First-principles data

## mercuric fluoride [Pnma]
PET-MAD-S 1.6 (machine-learned potential) results
formation energy: -1.62 eV per atom
experiment: HgF2 (Fm-3m): formation enthalpy = -100 kcal/mol, or -1.45 eV/atom (298 K)